Relaxed structures from a DFT study of these cases:
- atomic Cl on the Ni-terminated δ-Ni2Si(100) surface; axes b < a < c, 1.9 Cl atoms/nm²
- subsurface interstitial Cl under the Ni-terminated δ-Ni2Si(100) surface; axes b < a < c, 1.9 Cl atoms/nm²
- inward diffusion of Cl at the Ni-terminated δ-Ni2Si(100) surface; axes b < a < c, 1.9 Cl atoms/nm²
- outward diffusion of Cl at the Ni-terminated δ-Ni2Si(100) surface; axes b < a < c, 1.9 Cl atoms/nm²
- the transition state for diffusion of Cl into the Ni-terminated δ-Ni2Si(100) surface; axes b < a < c, 1.9 Cl atoms/nm²

They can include metastable forms, forms that only their symmetry keeps from distorting, and reference structures, such as a clean host or a free molecule. Many lattices were held, and may come from another functional. Learned potentials proposed many of the starting structures, and made any amorphous part.

A slab (1 Cl, 40 Ni and 20 Si atoms), relaxed in rev-vdW-DF2 with the first 24 atoms held:
61
Lattice="7.9554 0 0 -3.4654 6.5672 0 0 0 25.6" pbc="T T F"
Ni 0.833 1.489 5.5
Ni -0.9 4.773 5.5
Ni 3.056 2.662 6.145
Ni 1.323 5.945 6.145
Si 6.811 0.446 6.372
Si 5.078 3.729 6.372
Si 2.833 0.446 6.732
Si 1.101 3.729 6.732
Ni -0.922 2.662 6.958
Ni -2.655 5.945 6.958
Ni 4.811 1.489 7.603
Ni 3.078 4.773 7.603
Ni 1.412 1.794 8.006
Ni -0.321 5.078 8.006
Ni 7.145 0.622 8.652
Ni 5.412 3.905 8.652
Si 3.39 2.838 8.878
Si 1.657 6.122 8.878
Si -0.588 2.838 9.238
Si -2.321 6.122 9.238
Ni 3.167 0.622 9.464
Ni 1.434 3.905 9.464
Ni 5.39 1.794 10.109
Ni 3.657 5.078 10.109
Ni 0.823 1.484 10.526
Ni -0.917 4.763 10.527
Ni 1.318 5.943 11.132
Ni 3.05 2.659 11.156
Si 6.817 0.449 11.375
Si 5.075 3.728 11.408
Si 2.826 0.434 11.745
Si 1.086 3.73 11.745
Ni -0.925 2.671 12.024
Ni -2.649 5.938 12.024
Ni 4.82 1.461 12.588
Ni 3.06 4.797 12.588
Ni 1.368 1.772 13.013
Ni -0.347 5.064 13.03
Ni 7.14 0.62 13.631
Ni 5.399 3.9 13.71
Si 3.369 2.828 13.756
Si 1.657 6.122 13.93
Si -0.633 2.794 14.341
Si -2.384 6.111 14.341
Ni 3.133 0.598 14.412
Ni 1.395 3.891 14.412
Ni 5.362 1.697 15.088
Ni 3.56 5.112 15.088
Ni 0.912 1.532 15.566
Ni -0.836 4.807 15.571
Ni 3.039 2.654 15.942
Ni 1.306 5.938 16.193
Si 5.079 3.731 16.393
Si 2.819 0.448 16.733
Si 1.094 3.717 16.733
Ni -0.932 2.608 16.753
Ni -2.705 5.969 16.753
Si 6.655 0.364 16.928
Ni 4.67 1.644 17.5
Ni 3.126 4.571 17.499
Cl 3.814 3.063 19.081

A slab (1 Cl, 40 Ni and 20 Si atoms), relaxed in rev-vdW-DF2 with the first 24 atoms held:
61
Lattice="7.9554 0 0 -3.4654 6.5672 0 0 0 25.6" pbc="T T F"
Ni 0.833 1.489 5.5
Ni -0.9 4.773 5.5
Ni 3.056 2.662 6.145
Ni 1.323 5.945 6.145
Si 6.811 0.446 6.372
Si 5.078 3.729 6.372
Si 2.833 0.446 6.732
Si 1.101 3.729 6.732
Ni -0.922 2.662 6.958
Ni -2.655 5.945 6.958
Ni 4.811 1.489 7.603
Ni 3.078 4.773 7.603
Ni 1.412 1.794 8.006
Ni -0.321 5.078 8.006
Ni 7.145 0.622 8.652
Ni 5.412 3.905 8.652
Si 3.39 2.838 8.878
Si 1.657 6.122 8.878
Si -0.588 2.838 9.238
Si -2.321 6.122 9.238
Ni 3.167 0.622 9.464
Ni 1.434 3.905 9.464
Ni 5.39 1.794 10.109
Ni 3.657 5.078 10.109
Ni 0.82 1.484 10.526
Ni -0.912 4.764 10.526
Ni 3.05 2.657 11.144
Ni 1.315 5.944 11.145
Si 6.812 0.449 11.393
Si 5.081 3.729 11.393
Si 2.823 0.442 11.749
Si 1.089 3.725 11.752
Ni -0.916 2.666 12.028
Ni -2.655 5.946 12.012
Ni 4.809 1.489 12.585
Ni 3.07 4.769 12.571
Ni 1.38 1.766 13.023
Ni -0.364 5.07 13.022
Ni 7.134 0.623 13.664
Ni 5.405 3.9 13.664
Si 1.649 6.121 13.849
Si 3.383 2.835 13.85
Si -2.38 6.093 14.327
Ni 3.128 0.603 14.424
Si -0.647 2.81 14.355
Ni 1.388 3.882 14.389
Ni 3.574 5.037 15.034
Ni 5.324 1.763 15.086
Ni 0.879 1.512 15.583
Ni -0.857 4.802 15.583
Ni 3.018 2.621 16.064
Ni 1.267 5.942 16.063
Si 1.073 3.717 16.717
Ni -2.728 5.909 16.715
Si 2.764 0.411 16.774
Si 6.702 0.398 16.751
Ni -0.966 2.642 16.763
Si 4.974 3.67 16.751
Ni 3.014 4.741 17.379
Ni 4.767 1.468 17.476
Cl 3.281 0.679 18.996

A slab (1 Cl, 40 Ni and 20 Si atoms), relaxed in rev-vdW-DF2 with the first 24 atoms held:
61
Lattice="7.9554 0 0 -3.4654 6.5672 0 0 0 25.6" pbc="T T F"
Ni 0.833 1.489 5.5
Ni -0.9 4.773 5.5
Ni 3.056 2.662 6.145
Ni 1.323 5.945 6.145
Si 6.811 0.446 6.372
Si 5.078 3.729 6.372
Si 2.833 0.446 6.732
Si 1.101 3.729 6.732
Ni -0.922 2.662 6.958
Ni -2.655 5.945 6.958
Ni 4.811 1.489 7.603
Ni 3.078 4.773 7.603
Ni 1.412 1.794 8.006
Ni -0.321 5.078 8.006
Ni 7.145 0.622 8.652
Ni 5.412 3.905 8.652
Si 3.39 2.838 8.878
Si 1.657 6.122 8.878
Si -0.588 2.838 9.238
Si -2.321 6.122 9.238
Ni 3.167 0.622 9.464
Ni 1.434 3.905 9.464
Ni 5.39 1.794 10.109
Ni 3.657 5.078 10.109
Ni 0.822 1.484 10.525
Ni -0.91 4.767 10.525
Ni 3.053 2.659 11.144
Ni 1.318 5.946 11.145
Si 6.814 0.449 11.387
Si 5.083 3.731 11.385
Si 2.827 0.444 11.749
Si 1.093 3.726 11.748
Ni -0.915 2.666 12.021
Ni -2.651 5.949 12.016
Ni 4.811 1.493 12.591
Ni 3.072 4.769 12.575
Ni 1.38 1.775 13.023
Ni -0.356 5.063 13.022
Ni 7.137 0.624 13.66
Ni 5.407 3.902 13.655
Si 1.655 6.118 13.842
Si 3.386 2.841 13.853
Si -0.648 2.811 14.343
Si -2.372 6.095 14.33
Ni 3.133 0.606 14.405
Ni 1.393 3.884 14.407
Ni 3.598 5.045 15.043
Ni 5.318 1.763 15.099
Ni 0.882 1.515 15.569
Ni -0.848 4.807 15.568
Ni 3.025 2.634 16.071
Ni 1.283 5.94 16.057
Si 2.819 0.441 16.721
Si 6.721 0.405 16.681
Ni -0.949 2.656 16.74
Si 1.089 3.726 16.74
Si 4.98 3.674 16.717
Ni -2.687 5.926 16.748
Ni 3.032 4.759 17.387
Ni 4.777 1.461 17.522
Cl 4.763 1.332 19.633

A slab (1 Cl, 40 Ni and 20 Si atoms), relaxed in rev-vdW-DF2 with the first 24 atoms held:
61
Lattice="7.9554 0 0 -3.4654 6.5672 0 0 0 25.6" pbc="T T F"
Ni 0.833 1.489 5.5
Ni -0.9 4.773 5.5
Ni 3.056 2.662 6.145
Ni 1.323 5.945 6.145
Si 6.811 0.446 6.372
Si 5.078 3.729 6.372
Si 2.833 0.446 6.732
Si 1.101 3.729 6.732
Ni -0.922 2.662 6.958
Ni -2.655 5.945 6.958
Ni 4.811 1.489 7.603
Ni 3.078 4.773 7.603
Ni 1.412 1.794 8.006
Ni -0.321 5.078 8.006
Ni 7.145 0.622 8.652
Ni 5.412 3.905 8.652
Si 3.39 2.838 8.878
Si 1.657 6.122 8.878
Si -0.588 2.838 9.238
Si -2.321 6.122 9.238
Ni 3.167 0.622 9.464
Ni 1.434 3.905 9.464
Ni 5.39 1.794 10.109
Ni 3.657 5.078 10.109
Ni 0.801 1.514 10.474
Ni -0.881 4.747 10.565
Ni 3.081 2.644 11.131
Ni 1.371 5.941 11.116
Si 6.819 0.49 11.426
Si 5.049 3.711 11.458
Si 2.93 0.418 11.742
Si 1.119 3.732 11.734
Ni -2.625 5.965 11.898
Ni -0.935 2.737 12.176
Ni 3.061 4.802 12.596
Ni 4.833 1.408 12.702
Ni 1.387 1.66 12.782
Ni -0.18 5.14 13.144
Ni 7.234 0.62 13.638
Ni 5.325 4.171 13.673
Si 1.9 5.881 14.241
Si -1.998 6.328 14.186
Si -1.011 2.855 14.559
Si 4.359 2.453 14.697
Cl 1.345 2.678 14.672
Ni 3.542 0.375 14.981
Ni 2.938 4.073 15.178
Ni 4.307 5.832 15.613
Ni 5.969 1.115 15.669
Ni -1.038 4.841 15.746
Ni 1.422 1.082 16.393
Ni 1.599 5.57 16.609
Ni 3.626 2.259 16.831
Ni -0.497 2.608 17.004
Si 1.675 3.389 17.309
Si 3.297 0.077 17.389
Si 7.393 0.336 17.57
Si 5.451 3.382 17.608
Ni 3.555 4.606 17.688
Ni -2.146 5.605 17.747
Ni 5.357 1.095 18.063

A slab (1 Cl, 40 Ni and 20 Si atoms), relaxed in rev-vdW-DF2 with the first 24 atoms held:
61
Lattice="7.9554 0 0 -3.4654 6.5672 0 0 0 25.6" pbc="T T F"
Ni 0.833 1.489 5.5
Ni -0.9 4.773 5.5
Ni 3.056 2.662 6.145
Ni 1.323 5.945 6.145
Si 6.811 0.446 6.372
Si 5.078 3.729 6.372
Si 2.833 0.446 6.732
Si 1.101 3.729 6.732
Ni -0.922 2.662 6.958
Ni -2.655 5.945 6.958
Ni 4.811 1.489 7.603
Ni 3.078 4.773 7.603
Ni 1.412 1.794 8.006
Ni -0.321 5.078 8.006
Ni 7.145 0.622 8.652
Ni 5.412 3.905 8.652
Si 3.39 2.838 8.878
Si 1.657 6.122 8.878
Si -0.588 2.838 9.238
Si -2.321 6.122 9.238
Ni 3.167 0.622 9.464
Ni 1.434 3.905 9.464
Ni 5.39 1.794 10.109
Ni 3.657 5.078 10.109
Ni 0.806 1.475 10.543
Ni -0.934 4.754 10.532
Ni 3.025 2.647 11.133
Ni 1.302 5.935 11.14
Si 6.809 0.445 11.398
Si 5.07 3.725 11.417
Si 2.802 0.426 11.747
Si 1.066 3.715 11.747
Ni -0.933 2.66 12.058
Ni -2.662 5.938 12.058
Ni 4.815 1.451 12.58
Ni 3.048 4.799 12.58
Ni -0.381 5.047 13.004
Ni 1.288 1.729 13.061
Si 3.244 2.762 13.559
Ni 7.137 0.618 13.666
Ni 5.358 3.877 13.696
Si 1.611 6.098 13.887
Ni 3.118 0.623 14.428
Si -0.637 2.815 14.428
Ni 1.407 3.865 14.427
Si -2.367 6.095 14.428
Ni 5.433 1.62 15.088
Ni 3.537 5.211 15.087
Ni -0.728 4.864 15.505
Ni 0.885 1.517 15.754
Cl 4.055 3.189 15.884
Ni 1.342 5.955 16.127
Si 6.89 0.487 16.8
Si 2.845 0.334 16.863
Ni -1.11 2.838 16.872
Si 1.016 3.801 16.862
Ni -2.615 5.691 16.872
Ni 4.923 1.278 17.672
Ni 2.619 2.432 17.676
Ni 2.968 4.984 17.672
Si 4.737 3.548 18.111

A slab (1 Cl, 40 Ni and 20 Si atoms), relaxed in rev-vdW-DF2 with the first 24 atoms held:
61
Lattice="7.9554 0 0 -3.4654 6.5672 0 0 0 25.6" pbc="T T F"
Ni 0.833 1.489 5.5
Ni -0.9 4.773 5.5
Ni 3.056 2.662 6.145
Ni 1.323 5.945 6.145
Si 6.811 0.446 6.372
Si 5.078 3.729 6.372
Si 2.833 0.446 6.732
Si 1.101 3.729 6.732
Ni -0.922 2.662 6.958
Ni -2.655 5.945 6.958
Ni 4.811 1.489 7.603
Ni 3.078 4.773 7.603
Ni 1.412 1.794 8.006
Ni -0.321 5.078 8.006
Ni 7.145 0.622 8.652
Ni 5.412 3.905 8.652
Si 3.39 2.838 8.878
Si 1.657 6.122 8.878
Si -0.588 2.838 9.238
Si -2.321 6.122 9.238
Ni 3.167 0.622 9.464
Ni 1.434 3.905 9.464
Ni 5.39 1.794 10.109
Ni 3.657 5.078 10.109
Ni 0.855 1.501 10.522
Ni -0.894 4.775 10.518
Ni 3.067 2.667 11.144
Ni 1.34 5.954 11.162
Si 6.836 0.459 11.315
Si 5.091 3.735 11.4
Si 2.846 0.454 11.755
Si 1.116 3.734 11.755
Ni -0.905 2.678 11.982
Ni -2.631 5.949 11.981
Ni 4.808 1.518 12.602
Ni 3.101 4.753 12.602
Ni -0.322 5.077 13.011
Ni 1.409 1.792 13.06
Ni 7.156 0.628 13.534
Ni 5.407 3.903 13.705
Si 3.405 2.845 13.923
Si 1.677 6.132 13.884
Si -0.583 2.808 14.283
Si -2.342 6.143 14.281
Ni 3.159 0.609 14.458
Ni 1.42 3.905 14.457
Ni 5.509 1.684 15.076
Ni 3.634 5.241 15.076
Ni -0.887 4.779 15.482
Ni 0.594 1.362 15.701
Ni 2.807 2.53 16.096
Ni 1.254 5.908 16.122
Si 4.831 3.598 16.29
Si 2.743 0.354 16.782
Si 0.974 3.705 16.78
Si 6.69 0.381 16.889
Ni -1.098 2.771 17.04
Ni -2.663 5.738 17.04
Ni 4.653 1.479 17.361
Ni 2.982 4.647 17.359
Cl -1.823 4.285 18.709

A slab (1 Cl, 40 Ni and 20 Si atoms), relaxed in rev-vdW-DF2 with the first 24 atoms held:
61
Lattice="7.9554 0 0 -3.4654 6.5672 0 0 0 25.6" pbc="T T F"
Ni 0.833 1.489 5.5
Ni -0.9 4.773 5.5
Ni 3.056 2.662 6.145
Ni 1.323 5.945 6.145
Si 6.811 0.446 6.372
Si 5.078 3.729 6.372
Si 2.833 0.446 6.732
Si 1.101 3.729 6.732
Ni -0.922 2.662 6.958
Ni -2.655 5.945 6.958
Ni 4.811 1.489 7.603
Ni 3.078 4.773 7.603
Ni 1.412 1.794 8.006
Ni -0.321 5.078 8.006
Ni 7.145 0.622 8.652
Ni 5.412 3.905 8.652
Si 3.39 2.838 8.878
Si 1.657 6.122 8.878
Si -0.588 2.838 9.238
Si -2.321 6.122 9.238
Ni 3.167 0.622 9.464
Ni 1.434 3.905 9.464
Ni 5.39 1.794 10.109
Ni 3.657 5.078 10.109
Ni 0.793 1.468 10.564
Ni -0.92 4.762 10.558
Ni 3.035 2.651 11.094
Ni 1.319 5.943 11.116
Si 5.059 3.719 11.387
Si 6.765 0.421 11.508
Si 2.835 0.455 11.734
Si 1.11 3.726 11.734
Ni -0.898 2.644 12.042
Ni -2.656 5.975 12.042
Ni 4.752 1.604 12.616
Ni 3.139 4.659 12.616
Ni -0.338 5.069 13.045
Ni 1.516 1.85 13.097
Ni 5.483 3.943 13.583
Ni 7.236 0.67 13.792
Si 3.463 2.877 14.116
Cl 1.416 5.994 14.1
Si -0.545 2.883 14.34
Si -2.26 6.132 14.339
Ni 3.151 0.68 14.719
Ni 1.474 3.86 14.72
Ni 5.428 2.168 15.262
Ni 3.988 4.899 15.263
Ni 0.988 1.571 15.66
Ni -1.055 4.691 15.766
Si 6.774 0.426 16.103
Ni 1.165 5.863 16.326
Ni 3.15 2.712 16.43
Si 2.841 0.512 17.069
Si 1.159 3.699 17.07
Si 5.111 3.746 17.111
Ni -0.795 2.54 17.151
Ni -2.684 6.119 17.152
Ni 5.02 1.346 17.568
Ni 3.077 5.028 17.568
Si 7.087 0.593 18.479

A slab (1 Cl, 40 Ni and 20 Si atoms), relaxed in rev-vdW-DF2 with the first 24 atoms held:
61
Lattice="7.9554 0 0 -3.4654 6.5672 0 0 0 25.6" pbc="T T F"
Ni 0.833 1.489 5.5
Ni -0.9 4.773 5.5
Ni 3.056 2.662 6.145
Ni 1.323 5.945 6.145
Si 6.811 0.446 6.372
Si 5.078 3.729 6.372
Si 2.833 0.446 6.732
Si 1.101 3.729 6.732
Ni -0.922 2.662 6.958
Ni -2.655 5.945 6.958
Ni 4.811 1.489 7.603
Ni 3.078 4.773 7.603
Ni 1.412 1.794 8.006
Ni -0.321 5.078 8.006
Ni 7.145 0.622 8.652
Ni 5.412 3.905 8.652
Si 3.39 2.838 8.878
Si 1.657 6.122 8.878
Si -0.588 2.838 9.238
Si -2.321 6.122 9.238
Ni 3.167 0.622 9.464
Ni 1.434 3.905 9.464
Ni 5.39 1.794 10.109
Ni 3.657 5.078 10.109
Ni 0.856 1.509 10.525
Ni -0.879 4.778 10.531
Ni 1.34 5.95 11.117
Ni 3.077 2.669 11.16
Si 6.828 0.463 11.307
Si 5.093 3.726 11.389
Si 2.867 0.443 11.763
Si 1.114 3.76 11.756
Ni -2.631 5.942 11.936
Ni -0.884 2.71 12.016
Ni 4.857 1.423 12.604
Ni 3.046 4.797 12.63
Ni 1.437 1.815 13.016
Ni -0.276 5.108 13.089
Ni 7.216 0.69 13.479
Ni 5.459 3.943 13.623
Si 3.398 2.769 13.801
Si -2.25 6.219 14.186
Si 1.828 6.159 14.16
Si -0.628 2.809 14.456
Ni 1.431 3.913 14.494
Ni 3.236 0.576 14.567
Ni 5.367 1.771 15.08
Ni 1.046 1.513 15.569
Cl 4.27 4.496 15.728
Ni 7.069 0.086 15.753
Ni -0.8 4.835 15.76
Ni 3.078 2.651 16.12
Ni 1.342 5.979 16.442
Si 2.868 0.526 16.936
Ni -0.853 2.447 16.867
Si 1.131 3.684 16.851
Ni -2.603 6.188 17.412
Ni 4.787 1.732 17.612
Si 5.562 3.913 17.709
Ni 3.142 4.666 17.711
Si 6.544 0.37 17.913

A slab (1 Cl, 40 Ni and 20 Si atoms), relaxed in rev-vdW-DF2 with the first 24 atoms held:
61
Lattice="7.9554 0 0 -3.4654 6.5672 0 0 0 25.6" pbc="T T F"
Ni 0.833 1.489 5.5
Ni -0.9 4.773 5.5
Ni 3.056 2.662 6.145
Ni 1.323 5.945 6.145
Si 6.811 0.446 6.372
Si 5.078 3.729 6.372
Si 2.833 0.446 6.732
Si 1.101 3.729 6.732
Ni -0.922 2.662 6.958
Ni -2.655 5.945 6.958
Ni 4.811 1.489 7.603
Ni 3.078 4.773 7.603
Ni 1.412 1.794 8.006
Ni -0.321 5.078 8.006
Ni 7.145 0.622 8.652
Ni 5.412 3.905 8.652
Si 3.39 2.838 8.878
Si 1.657 6.122 8.878
Si -0.588 2.838 9.238
Si -2.321 6.122 9.238
Ni 3.167 0.622 9.464
Ni 1.434 3.905 9.464
Ni 5.39 1.794 10.109
Ni 3.657 5.078 10.109
Ni 0.762 1.592 10.553
Ni -0.854 4.751 10.567
Ni 3.13 2.867 11.149
Ni 1.514 5.805 11.057
Si 5.15 3.772 11.558
Si 3.728 0.814 11.662
Si 1.091 3.709 11.737
Ni -2.861 5.941 11.694
Si 6.688 0.592 11.757
Ni -0.894 2.79 12.267
Cl 1.946 0.487 12.851
Ni 2.914 4.946 12.9
Ni 4.875 2.019 13.119
Ni 0.02 5.145 13.159
Ni 1.307 2.46 13.639
Ni 5.397 4.417 13.913
Ni 7.108 0.932 14.061
Si 1.615 6.474 14.291
Si 3.406 3.267 14.439
Si -0.727 3.207 14.648
Ni 3.078 1.001 14.946
Ni 1.322 4.298 15.089
Si -2.561 6.429 15.207
Ni 5.288 2.212 15.529
Ni 3.481 5.382 15.457
Ni -0.873 5.189 15.944
Ni 0.732 1.911 16.114
Ni 1.256 6.357 16.549
Ni 2.915 3.03 16.654
Si 2.75 0.797 17.245
Ni -1.076 3.11 17.196
Si 6.698 0.833 17.323
Si 0.975 4.159 17.346
Si 4.837 4.031 17.44
Ni -2.734 6.261 17.438
Ni 4.707 1.817 17.921
Ni 2.937 5.196 17.896

A slab (1 Cl, 40 Ni and 20 Si atoms), relaxed in rev-vdW-DF2 with the first 24 atoms held:
61
Lattice="7.9554 0 0 -3.4654 6.5672 0 0 0 25.6" pbc="T T F"
Ni 0.833 1.489 5.5
Ni -0.9 4.773 5.5
Ni 3.056 2.662 6.145
Ni 1.323 5.945 6.145
Si 6.811 0.446 6.372
Si 5.078 3.729 6.372
Si 2.833 0.446 6.732
Si 1.101 3.729 6.732
Ni -0.922 2.662 6.958
Ni -2.655 5.945 6.958
Ni 4.811 1.489 7.603
Ni 3.078 4.773 7.603
Ni 1.412 1.794 8.006
Ni -0.321 5.078 8.006
Ni 7.145 0.622 8.652
Ni 5.412 3.905 8.652
Si 3.39 2.838 8.878
Si 1.657 6.122 8.878
Si -0.588 2.838 9.238
Si -2.321 6.122 9.238
Ni 3.167 0.622 9.464
Ni 1.434 3.905 9.464
Ni 5.39 1.794 10.109
Ni 3.657 5.078 10.109
Ni 0.86 1.508 10.513
Ni -0.88 4.776 10.531
Ni 3.085 2.653 11.139
Ni 1.351 5.962 11.148
Si 6.838 0.469 11.305
Si 5.087 3.73 11.405
Si 1.121 3.738 11.722
Si 2.848 0.431 11.77
Ni -2.65 5.935 11.918
Ni -0.905 2.684 11.985
Ni 4.812 1.496 12.63
Ni 3.08 4.753 12.615
Ni 1.44 1.877 13.006
Ni -0.246 5.042 13.043
Ni 7.083 0.64 13.528
Ni 5.428 3.884 13.695
Si 3.402 2.867 13.955
Si 1.653 6.102 13.955
Si -0.586 2.844 14.296
Ni 3.232 0.642 14.531
Cl -2.437 6.521 14.468
Ni 1.399 3.873 14.595
Ni 3.51 5.135 15.092
Ni 5.52 1.696 15.162
Ni -0.746 4.82 15.672
Ni 0.612 1.631 16.037
Si 5.074 3.772 16.071
Ni 2.962 2.633 16.185
Ni 1.372 6.014 16.255
Si 2.819 0.438 16.912
Si 1.036 3.794 16.937
Si 6.753 0.486 17.074
Ni -2.615 5.78 17.228
Ni -1.116 2.884 17.267
Ni 4.724 1.651 17.543
Ni 3.129 4.711 17.519
Si 4.996 3.756 18.486
